Relaxed structures from a DFT study of W on Si's site at the 90° Shockley partial in Si (Fd-3m)

They can include metastable forms and reference structures, such as a clean host or a free molecule. Learned potentials proposed many of the starting structures, and made any amorphous part.

The defect in the dipole's cell (Si575W, charge +1), relaxed in r2SCAN:
576
Lattice="18.8602 -18.9094 0.0129 21.0645 18.9094 -0.0214 0 0 15.3992" pbc="T T T"
Si 19.626 -16.15 0.012
Si 21.818 -15.348 0.016
Si 15.047 -13.016 0.009
Si 21.73 -12.989 0.013
Si 17.272 -12.213 0.012
Si 23.917 -12.16 0.012
Si 10.543 -9.868 0.015
Si 17.255 -9.845 0.012
Si 23.899 -9.816 0.011
Si 19.484 -9.056 0.012
Si 19.526 -6.693 0.014
Si 26.137 -6.693 0.006
Si 8.261 -5.881 0.009
Si 15.073 -5.901 0.007
Si 21.756 -5.899 0.012
Si 28.35 -5.936 0.027
Si 15.176 -3.533 0.008
Si 21.874 -3.541 0.014
Si 3.678 -2.755 0.015
Si 17.452 -2.761 0.01
Si 30.595 -2.812 0.046
Si 24.111 -2.743 0.008
Si 17.752 -0.412 0.019
Si 24.411 -0.395 -0.003
Si 1.069 0.396 0.018
Si 19.994 0.394 0.006
Si 20.263 2.746 0.013
Si 26.971 2.72 0.014
Si 33.965 2.667 0
Si 7.333 2.79 0.002
Si 13.743 2.889 0.019
Si 22.509 3.545 0.018
Si 36.183 3.524 -0.008
Si 15.954 3.595 0.01
Si 29.341 5.839 0.029
Si 16.017 5.93 0.009
Si 22.617 5.904 0.01
Si 31.591 6.636 0.002
Si 18.227 6.703 0.005
Si 24.858 6.685 0.016
Si 18.251 9.05 0.001
Si 11.642 9.059 -0.012
Si 24.892 9.052 0.005
Si 13.852 9.809 0.02
Si 20.457 9.846 -0.003
Si 27.126 9.835 0.013
Si 13.833 12.14 0.045
Si 20.423 12.203 -0.011
Si 27.104 12.21 -0.001
Si 22.631 12.996 -0.009
Si 22.533 15.355 -0.015
Si 28.408 -3.593 0.05
Si 3.336 -0.397 0.076
Si 7.625 0.427 0.072
Si 29.273 3.439 0.056
Si 13.352 0.606 0.268
Si 31.17 -0.577 0.704
Si 11.136 0.612 1.258
Si 33.36 -0.616 1.705
Si 11.724 -3.426 1.808
Si 10.574 2.863 1.762
Si 16.298 -16.153 1.926
Si 18.504 -15.351 1.935
Si 18.409 -12.992 1.934
Si 25.018 -12.957 1.923
Si 13.885 -12.261 1.934
Si 20.619 -12.201 1.935
Si 13.889 -9.867 1.928
Si 20.594 -9.842 1.934
Si 27.187 -9.817 1.908
Si 16.13 -9.066 1.938
Si 29.408 -9.098 1.926
Si 9.429 -9.039 1.942
Si 22.804 -9.042 1.936
Si 29.408 -6.777 1.935
Si 16.171 -6.689 1.942
Si 22.839 -6.69 1.938
Si 9.437 -6.635 1.929
Si 18.419 -5.91 1.94
Si 25.055 -5.906 1.931
Si 11.69 -5.825 1.87
Si 25.151 -3.553 1.938
Si 4.833 -3.531 1.943
Si 18.531 -3.546 1.946
Si 33.768 -2.904 1.915
Si 20.784 -2.753 1.938
Si 14.064 -2.705 1.912
Si 21.04 -0.398 1.942
Si 27.591 -0.414 1.943
Si 23.298 0.401 1.916
Si 37.654 0.393 1.864
Si 16.97 2.745 1.939
Si 4.066 2.763 1.931
Si 23.605 2.75 1.944
Si 32.709 3.377 1.922
Si 19.194 3.539 1.94
Si 6.22 3.608 1.905
Si 12.71 3.724 1.923
Si 32.709 5.794 1.919
Si 19.299 5.895 1.931
Si 25.975 5.886 1.941
Si 12.732 6.031 1.931
Si 14.951 6.725 1.934
Si 21.521 6.695 1.933
Si 8.339 6.768 1.863
Si 28.263 9.039 1.939
Si 14.957 9.052 1.938
Si 21.557 9.056 1.925
Si 17.156 9.838 1.924
Si 23.78 9.849 1.927
Si 17.121 12.183 1.915
Si 23.757 12.215 1.92
Si 19.31 12.988 1.912
Si 25.98 13.013 1.923
Si 19.207 15.342 1.898
Si 21.392 16.146 1.903
Si 21.043 18.502 1.897
Si 31.59 -5.983 1.983
Si 31.576 -3.642 2.018
Si 27.365 -2.776 1.966
Si 7.058 -2.704 1.954
Si 14.536 -0.377 2.014
Si 4.468 0.415 1.995
Si 16.757 0.392 1.969
Si 30.359 2.643 2.023
Si 25.886 3.515 1.955
Si 28.237 6.642 1.966
Si 6.783 -0.339 2.106
Si 29.793 0.332 2.342
Si 11.237 -0.344 3.468
Si 34.292 0.347 3.675
Si 9.463 3.681 3.696
Si 26.089 -9.07 3.841
Si 12.776 -9.032 3.846
Si 12.796 -6.632 3.825
Si 10.663 -2.65 3.756
Si 36.583 -0.415 3.776
Si 1.073 0.403 3.826
Si 26.519 0.372 3.844
Si 33.978 2.707 3.817
Si 13.684 2.777 3.831
Si 36.201 3.533 3.827
Si 9.445 6.006 3.765
Si 18.242 9.029 3.844
Si 20.448 9.835 3.848
Si 20.417 12.194 3.837
Si 27.146 12.261 3.845
Si 16.027 12.944 3.85
Si 22.622 12.989 3.84
Si 22.518 15.347 3.829
Si 18.113 16.144 3.824
Si 19.63 -16.146 3.861
Si 21.82 -15.345 3.866
Si 15.057 -13.01 3.854
Si 21.724 -12.992 3.861
Si 17.281 -12.214 3.859
Si 23.919 -12.195 3.858
Si 10.546 -9.869 3.861
Si 23.888 -9.85 3.858
Si 17.26 -9.848 3.859
Si 19.486 -9.061 3.86
Si 19.526 -6.7 3.861
Si 26.096 -6.741 3.854
Si 28.311 -6.038 3.854
Si 15.059 -5.873 3.866
Si 21.75 -5.905 3.862
Si 8.324 -5.8 3.863
Si 28.336 -3.729 3.866
Si 34.827 -3.626 3.863
Si 15.137 -3.496 3.874
Si 21.859 -3.548 3.863
Si 8.312 -3.385 3.854
Si 3.654 -2.761 3.856
Si 24.085 -2.757 3.862
Si 17.433 -2.748 3.874
Si 3.313 -0.403 3.859
Si 17.728 -0.398 3.936
Si 24.301 -0.401 3.862
Si 13.437 0.42 3.909
Si 19.994 0.394 3.899
Si 20.268 2.747 3.868
Si 26.979 2.704 3.898
Si 7.287 2.893 3.857
Si 15.904 3.538 3.859
Si 22.513 3.545 3.867
Si 29.35 5.828 3.913
Si 15.997 5.887 3.854
Si 22.624 5.909 3.858
Si 31.602 6.636 3.852
Si 18.21 6.678 3.853
Si 24.867 6.697 3.86
Si 11.641 6.767 3.852
Si 11.639 9.086 3.856
Si 24.907 9.071 3.852
Si 13.855 9.817 3.857
Si 27.147 9.87 3.855
Si 13.841 12.146 3.872
Si 30.472 -2.864 3.977
Si 29.313 3.428 3.973
Si 7.693 0.603 4.123
Si 29.899 -0.626 4.531
Si 9.9 0.604 5.123
Si 27.71 -0.609 5.586
Si 10.439 2.848 5.629
Si 11.716 -3.435 5.742
Si 33.445 -0.432 5.688
Si 37.7 0.399 5.699
Si 8.351 6.745 5.716
Si 19.226 15.342 5.746
Si 21.098 18.511 5.739
Si 16.289 -16.153 5.779
Si 18.498 -15.357 5.788
Si 18.405 -12.996 5.788
Si 25.014 -12.945 5.797
Si 13.937 -12.206 5.78
Si 20.615 -12.208 5.789
Si 20.586 -9.851 5.788
Si 13.915 -9.829 5.77
Si 27.192 -9.83 5.762
Si 22.794 -9.06 5.783
Si 29.4 -9.07 5.791
Si 9.429 -9.043 5.787
Si 16.151 -9.048 5.783
Si 16.186 -6.681 5.782
Si 22.822 -6.712 5.788
Si 29.402 -6.748 5.797
Si 9.436 -6.642 5.785
Si 31.611 -6.016 5.812
Si 18.432 -5.907 5.787
Si 25.033 -5.942 5.782
Si 11.685 -5.832 5.764
Si 31.593 -3.693 5.836
Si 25.099 -3.606 5.79
Si 4.813 -3.542 5.775
Si 18.545 -3.547 5.79
Si 27.309 -2.896 5.777
Si 20.796 -2.752 5.794
Si 33.716 -2.8 5.759
Si 7.026 -2.705 5.769
Si 14.027 -2.699 5.824
Si 21.078 -0.401 5.814
Si 4.296 0.407 5.818
Si 23.316 0.405 5.81
Si 16.955 2.741 5.791
Si 4.064 2.773 5.782
Si 23.6 2.756 5.797
Si 19.187 3.532 5.789
Si 25.87 3.533 5.799
Si 32.855 3.511 5.778
Si 6.226 3.628 5.801
Si 12.654 3.577 5.757
Si 12.699 5.923 5.763
Si 19.295 5.893 5.781
Si 25.969 5.9 5.79
Si 32.78 5.885 5.771
Si 14.917 6.677 5.772
Si 21.519 6.689 5.782
Si 28.223 6.676 5.804
Si 14.944 9.013 5.77
Si 21.555 9.051 5.774
Si 28.256 9.06 5.784
Si 17.15 9.802 5.768
Si 23.777 9.842 5.775
Si 17.132 12.144 5.757
Si 23.749 12.208 5.766
Si 19.313 12.983 5.759
Si 25.969 13.004 5.765
Si 21.41 16.148 5.756
Si 6.511 -0.372 5.882
Si 16.603 0.398 5.864
Si 30.632 2.686 5.873
Si 14.276 -0.339 5.956
Si 31.267 0.38 6.099
Si 9.806 -0.374 7.311
Si 34.836 -3.646 7.646
Si 10.411 -2.681 7.597
Si 26.799 0.341 7.608
Si 34.516 0.367 7.598
Si 9.458 3.672 7.589
Si 9.435 5.995 7.643
Si 19.623 -16.149 7.719
Si 21.816 -15.35 7.72
Si 15.064 -12.997 7.712
Si 21.728 -12.991 7.715
Si 17.286 -12.203 7.716
Si 23.916 -12.163 7.714
Si 10.55 -9.859 7.714
Si 17.262 -9.836 7.714
Si 23.897 -9.819 7.712
Si 12.787 -9.05 7.697
Si 19.489 -9.052 7.715
Si 26.106 -9.039 7.688
Si 12.82 -6.665 7.676
Si 19.528 -6.689 7.718
Si 26.133 -6.699 7.705
Si 8.261 -5.879 7.707
Si 15.077 -5.896 7.71
Si 21.757 -5.899 7.717
Si 28.347 -5.94 7.721
Si 28.398 -3.597 7.727
Si 8.185 -3.506 7.697
Si 15.18 -3.53 7.712
Si 21.872 -3.538 7.724
Si 3.677 -2.753 7.718
Si 17.458 -2.758 7.717
Si 24.109 -2.748 7.719
Si 17.766 -0.41 7.734
Si 24.479 -0.405 7.679
Si 36.722 -0.414 7.652
Si 1.059 0.396 7.736
Si 20.015 0.392 7.732
Si 20.265 2.745 7.718
Si 27.026 2.705 7.686
Si 34.008 2.703 7.706
Si 7.33 2.79 7.702
Si 13.74 2.889 7.719
Si 29.33 3.449 7.728
Si 22.511 3.542 7.721
Si 36.217 3.546 7.7
Si 15.95 3.597 7.709
Si 29.359 5.846 7.711
Si 16.015 5.932 7.704
Si 22.617 5.903 7.711
Si 31.608 6.65 7.695
Si 11.641 6.737 7.684
Si 18.225 6.703 7.705
Si 24.858 6.684 7.714
Si 18.25 9.049 7.7
Si 11.641 9.06 7.69
Si 24.891 9.052 7.704
Si 13.863 9.781 7.695
Si 20.456 9.848 7.697
Si 27.122 9.846 7.704
Si 13.856 12.101 7.697
Si 20.423 12.205 7.69
Si 27.101 12.218 7.694
Si 16.036 12.926 7.668
Si 22.631 12.999 7.692
Si 22.532 15.359 7.688
Si 18.123 16.131 7.666
Si 30.615 -2.885 7.793
Si 3.33 -0.396 7.784
Si 7.619 0.427 7.771
Si 13.349 0.606 7.968
Si 31.182 -0.637 8.23
Si 11.132 0.612 8.957
Si 33.332 -0.631 9.347
Si 11.724 -3.424 9.507
Si 10.573 2.863 9.461
Si 16.298 -16.156 9.645
Si 18.504 -15.351 9.646
Si 18.409 -12.992 9.64
Si 25.017 -12.958 9.625
Si 13.892 -12.254 9.636
Si 20.62 -12.199 9.639
Si 13.893 -9.861 9.63
Si 20.597 -9.84 9.637
Si 27.185 -9.82 9.61
Si 16.134 -9.062 9.641
Si 29.401 -9.095 9.63
Si 9.431 -9.035 9.64
Si 22.808 -9.038 9.639
Si 29.404 -6.773 9.636
Si 16.176 -6.685 9.646
Si 22.848 -6.685 9.641
Si 9.437 -6.632 9.629
Si 18.425 -5.906 9.645
Si 25.066 -5.9 9.633
Si 11.691 -5.823 9.57
Si 31.66 -3.819 9.638
Si 4.831 -3.531 9.646
Si 25.17 -3.546 9.645
Si 33.786 -2.918 9.585
Si 14.063 -2.703 9.613
Si 23.406 0.389 9.637
Si 37.655 0.389 9.632
Si 23.628 2.745 9.634
Si 4.065 2.762 9.634
Si 16.967 2.751 9.64
Si 32.734 3.391 9.624
Si 19.193 3.541 9.641
Si 25.91 3.497 9.63
Si 6.219 3.608 9.607
Si 12.708 3.724 9.623
Si 32.718 5.806 9.617
Si 19.297 5.897 9.632
Si 25.984 5.877 9.628
Si 12.731 6.031 9.63
Si 14.95 6.724 9.631
Si 21.52 6.697 9.632
Si 28.234 6.666 9.633
Si 8.337 6.766 9.565
Si 14.958 9.049 9.632
Si 21.556 9.058 9.625
Si 28.26 9.056 9.625
Si 17.156 9.837 9.623
Si 23.779 9.85 9.626
Si 17.121 12.181 9.615
Si 23.755 12.215 9.62
Si 19.311 12.986 9.615
Si 25.979 13.013 9.624
Si 19.208 15.338 9.604
Si 21.393 16.145 9.612
Si 21.044 18.501 9.634
Si 31.63 -6.114 9.653
Si 18.541 -3.54 9.653
Si 27.393 -2.776 9.659
Si 7.057 -2.705 9.655
Si 20.799 -2.748 9.65
Si 14.534 -0.375 9.715
Si 21.108 -0.398 9.655
Si 27.66 -0.425 9.662
Si 4.468 0.415 9.701
Si 16.753 0.396 9.671
Si 30.392 2.675 9.704
Si 6.782 -0.339 9.807
Si 29.879 0.356 9.837
Si 11.234 -0.344 11.165
Si 9.464 3.679 11.396
Si 12.775 -9.03 11.546
Si 26.104 -9.046 11.543
Si 12.796 -6.631 11.526
Si 10.662 -2.65 11.456
Si 36.484 -0.435 11.506
Si 34.109 0.262 11.458
Si 1.083 0.403 11.546
Si 33.934 2.65 11.533
Si 13.683 2.778 11.53
Si 36.167 3.504 11.537
Si 9.445 6.004 11.466
Si 31.601 6.642 11.547
Si 24.872 6.691 11.55
Si 18.239 9.032 11.546
Si 24.909 9.067 11.546
Si 20.446 9.836 11.549
Si 20.414 12.193 11.541
Si 27.147 12.258 11.544
Si 16.024 12.942 11.549
Si 22.621 12.986 11.542
Si 22.515 15.343 11.535
Si 18.102 16.14 11.528
Si 19.634 -16.145 11.568
Si 21.824 -15.34 11.57
Si 15.04 -13.032 11.558
Si 21.73 -12.985 11.563
Si 17.269 -12.225 11.562
Si 23.925 -12.184 11.56
Si 10.548 -9.865 11.561
Si 17.258 -9.855 11.561
Si 23.901 -9.835 11.559
Si 19.486 -9.061 11.562
Si 19.535 -6.697 11.564
Si 26.127 -6.708 11.558
Si 28.342 -5.976 11.563
Si 15.059 -5.872 11.566
Si 21.764 -5.895 11.565
Si 8.324 -5.801 11.563
Si 28.403 -3.642 11.576
Si 34.815 -3.625 11.562
Si 15.136 -3.495 11.574
Si 21.889 -3.537 11.57
Si 8.311 -3.387 11.553
Si 30.644 -3.024 11.566
Si 3.653 -2.764 11.561
Si 17.432 -2.745 11.574
Si 24.126 -2.737 11.573
Si 3.32 -0.405 11.569
Si 17.735 -0.396 11.629
Si 24.45 -0.392 11.602
Si 13.432 0.421 11.606
Si 20.008 0.394 11.586
Si 20.275 2.747 11.562
Si 26.986 2.719 11.592
Si 7.288 2.892 11.557
Si 15.901 3.545 11.56
Si 22.523 3.542 11.556
Si 29.268 3.51 11.6
Si 15.993 5.897 11.558
Si 22.628 5.907 11.553
Si 29.337 5.884 11.58
Si 18.208 6.681 11.554
Si 11.64 6.766 11.552
Si 11.638 9.085 11.557
Si 13.863 9.792 11.566
Si 27.148 9.867 11.552
Si 13.852 12.109 11.585
Si 26.737 0.36 11.66
Si 30.62 -0.72 11.801
Si 7.698 0.602 11.822
Si 9.903 0.604 12.824
Si 10.441 2.848 13.329
Si 11.714 -3.435 13.44
Si 32.986 -0.516 13.423
Si 37.661 0.383 13.394
Si 8.352 6.745 13.415
Si 21.076 18.506 13.439
Si 16.276 -16.166 13.48
Si 18.489 -15.36 13.488
Si 18.403 -12.998 13.488
Si 25.017 -12.944 13.497
Si 13.906 -12.237 13.48
Si 20.616 -12.203 13.488
Si 13.899 -9.85 13.469
Si 20.595 -9.841 13.488
Si 27.192 -9.831 13.461
Si 16.139 -9.062 13.482
Si 29.397 -9.07 13.49
Si 9.428 -9.045 13.488
Si 22.808 -9.039 13.483
Si 16.18 -6.69 13.48
Si 22.853 -6.683 13.488
Si 29.398 -6.748 13.501
Si 9.435 -6.644 13.484
Si 31.611 -6.049 13.525
Si 18.428 -5.911 13.484
Si 25.073 -5.89 13.483
Si 11.684 -5.832 13.464
Si 18.544 -3.551 13.485
Si 4.817 -3.548 13.477
Si 25.192 -3.537 13.491
Si 20.797 -2.751 13.488
Si 27.423 -2.766 13.507
Si 33.711 -2.799 13.465
Si 7.028 -2.707 13.469
Si 14.024 -2.699 13.521
Si 28.018 -0.464 13.544
Si 21.085 -0.401 13.498
Si 4.31 0.408 13.518
Si 23.328 0.405 13.49
Si 16.956 2.743 13.488
Si 30.479 2.716 13.498
Si 4.07 2.773 13.481
Si 23.601 2.757 13.491
Si 32.794 3.446 13.482
Si 19.19 3.534 13.483
Si 25.867 3.541 13.497
Si 6.229 3.629 13.5
Si 12.655 3.578 13.457
Si 32.738 5.843 13.474
Si 12.7 5.923 13.463
Si 19.296 5.894 13.479
Si 25.965 5.905 13.486
Si 14.916 6.683 13.484
Si 21.522 6.688 13.478
Si 28.22 6.673 13.506
Si 14.94 9.021 13.493
Si 21.556 9.049 13.472
Si 28.255 9.057 13.486
Si 17.146 9.807 13.472
Si 23.78 9.837 13.473
Si 17.122 12.149 13.463
Si 23.751 12.202 13.465
Si 19.306 12.982 13.463
Si 25.972 12.997 13.467
Si 19.209 15.34 13.453
Si 21.398 16.145 13.459
Si 31.617 -3.739 13.551
Si 6.52 -0.374 13.582
Si 16.597 0.401 13.552
Si 14.272 -0.338 13.651
W 30.502 0.3 13.887
Si 9.811 -0.375 15.012
Si 34.356 0.317 15.219
Si 10.412 -2.682 15.297
Si 36.619 -0.421 15.311
Si 26.695 0.369 15.349
Si 9.461 3.673 15.289
Si 9.437 5.996 15.342
Si 12.779 -9.058 15.396
Si 26.107 -9.035 15.386
Si 12.816 -6.671 15.374
Si 34.807 -3.643 15.364
Si 8.187 -3.508 15.397
Si 11.643 6.736 15.382
Si 16.023 12.932 15.376
Si 18.097 16.134 15.37
